{"formula": "bare TiN(100)", "case": "reaction Co(CO)3(NO) → O* + C3CoNO3*, 1.16 nm² cell, gas at 10 Pa", "xc": "transition-state theory on optB88-vdW//r²SCAN+rVV10", "remark": "r2SCAN+rVV10 missed its lab check on sticking probabilities; its electronic state is in doubt; other bonds change too", "log10 kr (reverse reaction, kr in s⁻¹) at 250 °C": 0.0, "decadic logarithm of the reaction probability per incident molecule at 250 °C": 0.0}
{"formula": "Cu (111), bare", "case": "reaction AlHMe2 → AlMe2* + H* (AlHMe2 = hydridodimethylaluminium) at a full inhibitor layer of aniline (bound by aniline → C6H6N* + ½ H2; 5.4 per nm²), 1.48 nm² supercell, gas pressure 10 Pa", "xc": "transition-state theory on rev-vdW-DF2//r²SCAN+rVV10", "remark": "not checked against measurements; a lower path may exist; an inhibitor lifts off the surface, over an unknown barrier; from a constrained structure, not a true saddle; includes a rearrangement of the surface; other bonds change too; the inhibitors move aside, over an unknown barrier; the top may be a constrained point on the way into the layer; with estimated vibrations", "log10 kr (reverse reaction, kr in s⁻¹) at 250 °C": 9.5}
{"formula": "GaN(0001) with 75% of the surface Ga atoms bearing OH and 25% bearing H₂O", "case": "reaction O-H* + MoF6 → O-MoF5* + HF, 1.05 nm² supercell, gas pressure 10 Pa", "xc": "transition-state theory on optB88-vdW//r²SCAN+rVV10", "remark": "r2SCAN+rVV10 missed its lab check on sticking probabilities; a higher saddle may lie on the way; the polar slab has an unscreened field; the slab has a lower form", "log10 kr (reverse reaction, kr in s⁻¹) at 250 °C": 9.6, "decadic logarithm of the reaction probability per incident molecule at 250 °C": 0.0}
{"formula": "non-crystalline SiO₂ with 4.1 surface OH groups per square nanometer", "case": "reaction O-H* + SiHCl3 → O-SiHCl2* + HCl, 1.45 nm² supercell, gas pressure 10 Pa", "xc": "transition-state theory on ωB97M-V//r²SCAN+rVV10", "remark": "r2SCAN+rVV10 missed its lab check on sticking probabilities; a lower path may exist; one patch of a glass that a learned potential made; the reference surface relaxed to a lower form; the slab has a lower form", "log10 kr (reverse reaction, kr in s⁻¹) at 250 °C": 1.9}
{"formula": "W (110), bare", "case": "reaction C7H18NSi* → CH2* + C6H16NSi* at a full inhibitor layer of (diethylamino)trimethylsilane (bound by SiMe3(NEt2) → SiC7H18N* + ½ H2; 2.0 per nm²), 1.48 nm² of surface per supercell", "xc": "transition-state theory on rev-vdW-DF2//r²SCAN+rVV10", "remark": "r2SCAN+rVV10 missed its lab check on layers' densities and losses; the products may lie far above their lowest places; with estimated vibrations", "log10 kr (reverse reaction, kr in s⁻¹) at 250 °C": 7.6}
{"formula": "non-crystalline HfO₂ with 6.7 surface OH groups per square nanometer", "case": "reaction HfCl4 → HfCl3* + Cl* at a full inhibitor layer of benzotriazole (bound by benzotriazole + OH* → C6H4N3* + H2O; 4.2 per nm²), less one molecule per cell,, 1.19 nm² supercell, gas pressure 10 Pa", "xc": "transition-state theory on optB88-vdW//r²SCAN+rVV10", "remark": "not checked against measurements; from a constrained structure, not a true saddle; one patch of a glass that a learned potential made; other bonds change too; the top may be a constrained point on the way into the layer; with estimated vibrations", "log10 kr (reverse reaction, kr in s⁻¹) at 250 °C": 4.8}
{"formula": "amorphous WO3 with 4.1 OH per nm² (a model of tungsten's native oxide), carrying the product of O-H* + Ru(EtCp)(NC4H4) → O-Ru(EtCp)* + pyrrole", "case": "reaction Ru(EtCp)* + H2 → RuH(EtCp)* + H* (with that H on an atom that held the fragment), 1.46 nm² cell, gas at 10 Pa", "xc": "transition-state theory on optB88-vdW//r²SCAN+rVV10", "remark": "not checked against measurements; one patch of a glass that a learned potential made; the reference surface relaxed to a lower form", "log10 kr (reverse reaction, kr in s⁻¹) at 250 °C": 9.5}
{"formula": "Mo (110), bare", "case": "reaction MoCl5 → MoCl4* + Cl* at a full inhibitor layer of (dimethylamino)dimethyl(octyl)silane (bound by SiMe2(nOct)(NMe2) → SiC12H28N* + ½ H2; 2.6 per nm²), 1.54 nm² supercell, gas pressure 10 Pa", "xc": "transition-state theory on rev-vdW-DF2//r²SCAN+rVV10", "remark": "not checked against measurements; a product has no bond to the surface, and might desorb; each molecule is taken to wait as the bound ion; from a constrained structure, not a true saddle; with estimated vibrations", "log10 kr (reverse reaction, kr in s⁻¹) at 400 °C": -1.5}
{"formula": "Ru (0001), bare", "case": "reaction HfCl4 → HfCl4* (between the inhibitors) at a full inhibitor layer of (dimethylamino)dimethyl(octyl)silane (bound by SiMe2(nOct)(NMe2) → SiC12H28N* + ½ H2; 1.9 per nm²), less one molecule per cell,, 1.57 nm² supercell, gas pressure 10 Pa", "xc": "transition-state theory on r²SCAN+rVV10", "remark": "not checked against measurements; from a constrained structure, not a true saddle; the inhibitors move aside, over an unknown barrier; the reference layer relaxed to a lower form; the top may be a constrained point on the way into the layer; with estimated vibrations", "log10 kr (reverse reaction, kr in s⁻¹) at 250 °C": -9.8, "decadic logarithm of the reaction probability per incident molecule at 250 °C": 0.0}
{"formula": "Pt (111), bare", "case": "reaction C5H7O2* + H2O → Hacac + OH* at a full inhibitor layer of acetylacetone (enol) (bound by Hacac → C5H7O2* + ½ H2; 2.4 per nm²), 1.67 nm² supercell, gas pressure 10 Pa", "xc": "transition-state theory on rev-vdW-DF2//r²SCAN+rVV10", "remark": "r2SCAN+rVV10 missed its lab check on layers' densities and losses; a higher saddle may lie on the way; other bonds change too", "log10 kr (reverse reaction, kr in s⁻¹) at 250 °C": 5.7}
{"formula": "bare cubic TaN(100), distorted", "case": "reaction MoOF4 → MoF4* + O*, 1.54 nm² cell, gas at 10 Pa", "xc": "transition-state theory on rev-vdW-DF2//r²SCAN+rVV10", "remark": "this method missed its lab check on sticking probabilities; a lower path may exist; a structure isn't fully relaxed; its electronic state is in doubt; other bonds change too; the ideal slab's distortion is peculiar to this cell", "log10 kr (reverse reaction, kr in s⁻¹) at 250 °C": -2.3}
{"formula": "amorphous MoO₃ with an OH density of 4.1 nm⁻², as a model of native Mo oxide", "case": "reaction Ru(tmm)(CO)3 → Ru(tmm)(CO)2* + CO (Ru(tmm)(CO)3 = tricarbonyl(trimethylenemethane)ruthenium) at a full inhibitor layer of pyridine (bound by pyridine → C5H4N* + H*; 2.0 per nm²), 1.46 nm² supercell, gas pressure 10 Pa", "xc": "transition-state theory on rev-vdW-DF2//r²SCAN+rVV10", "remark": "not checked against measurements; its electronic state is in doubt; one patch of a glass that a learned potential made; with estimated vibrations", "log10 kr (reverse reaction, kr in s⁻¹) at 250 °C": 9.5, "Ea,des of the gaseous product at 250 °C (Arrhenius) [eV]": 0.25, "log10 of the rate coefficient for desorption of the gaseous product in s⁻¹ at 250 °C": 11.8, "decadic logarithm of the reaction probability per incident molecule at 250 °C": -13.4}
{"formula": "amorphous Al₂O₃ bearing 7.2 fluorine atoms per square nanometer", "case": "reaction HfCl4 → HfCl3* + Cl*, 1.11 nm² supercell, gas pressure 10 Pa", "xc": "transition-state theory on r²SCAN+rVV10", "remark": "this method missed its lab check on sticking probabilities; an unconfirmed saddle; one patch of a glass that a learned potential made; the slab has a lower form; with estimated vibrations", "log10 kr (reverse reaction, kr in s⁻¹) at 250 °C": 8.6}
{"formula": "non-crystalline InGaZnO₄ with 6.9 surface OH groups per square nanometer", "case": "reaction Mo(PhEt)2 → Mo(PhEt)* + PhEt (Mo(PhEt)2 = bis(ethylbenzene)molybdenum), 1.16 nm² supercell, gas pressure 10 Pa", "xc": "transition-state theory on HSE06-D3(BJ)//r²SCAN+rVV10", "remark": "r2SCAN+rVV10 missed its lab check on sticking probabilities; a lower path may exist; crowded by its periodic images; one patch of a glass that a learned potential made; the slab has a lower form", "log10 kr (reverse reaction, kr in s⁻¹) at 250 °C": 1.5, "decadic logarithm of the reaction probability per incident molecule at 250 °C": -10.6}
{"formula": "hydroxylated wurtzite ZnO(0001), with 5.6 bridging OH per nm²", "case": "reaction [C4H9S]* + HfCl4 → Cl* + [C4H9S]HfCl3* at a full inhibitor layer of butanethiol (bound by BuSH + OH* → C4H9S* + H2O; 5.5 per nm²), 1.44 nm² cell, gas at 10 Pa", "xc": "transition-state theory on r²SCAN+rVV10", "remark": "not checked against measurements; from a constrained structure, not a true saddle; in the adsorbed product the ligand only bridges to the surface; other bonds change too; the polar slab has an unscreened field; the top may be a constrained point on the way into the layer; the top of the way in, as none of the reaction's own was located; with estimated vibrations", "log10 kr (reverse reaction, kr in s⁻¹) at 250 °C": 0.2}
{"formula": "amorphous RuO₂ film on Ru(0001) bearing 3.8 OH/nm² (model of the native oxide on Ru)", "case": "reaction CoCp2 → C10H9Co* + H* (by C-H scission, and then H2O leaves to the gas, taking the surface's OH with it; CoCp2 = bis(cyclopentadienyl)cobalt), 1.57 nm² supercell, gas pressure 10 Pa", "xc": "transition-state theory on optB88-vdW//r²SCAN+rVV10", "remark": "r2SCAN+rVV10 missed its lab check on sticking probabilities; its electronic state is in doubt; one patch of a glass that a learned potential made", "log10 kr (reverse reaction, kr in s⁻¹) at 250 °C": 10.3, "decadic logarithm of the reaction probability per incident molecule at 250 °C": 0.0}
{"formula": "amorphous Si3N4 with 4.3 NH2 and 4.3 NH per nm²", "case": "reaction [C2H5S2]* + Ru(tmm)(CO)3 → [C2H5S2]Ru(tmm)(CO)2* + CO (Ru(tmm)(CO)3 = tricarbonyl(trimethylenemethane)ruthenium) at a full inhibitor layer of 1,2-ethanedithiol (bound by ethanedithiol + NH2* → C2H5S2* + NH3; 3.4 per nm²), less one molecule per cell,, 1.16 nm² cell, gas at 10 Pa", "xc": "transition-state theory on optB88-vdW//r²SCAN+rVV10", "remark": "not checked against measurements; an unconfirmed saddle; its edge-sharing tetrahedra may be unusually reactive; one patch of a glass that a learned potential made; the reference layer relaxed to a lower form; the slab has a lower form; with estimated vibrations", "log10 kr (reverse reaction, kr in s⁻¹) at 250 °C": 5.0, "decadic logarithm of the reaction probability per incident molecule at 250 °C": -14.0}
{"formula": "Co (0001), bare", "case": "reaction Ru(PhEt)(Et-chd) → Ru(PhEt)* + Et-chd* (Ru(PhEt)(Et-chd) = (1-ethyl-1,4-cyclohexadiene)(ethylbenzene)ruthenium), 1.47 nm² supercell, gas pressure 10 Pa", "xc": "transition-state theory on rev-vdW-DF2//r²SCAN+rVV10", "remark": "this method missed its lab check on sticking probabilities; from a constrained structure, not a true saddle; with estimated vibrations", "log10 kr (reverse reaction, kr in s⁻¹) at 250 °C": -10.4, "decadic logarithm of the reaction probability per incident molecule at 250 °C": 0.0}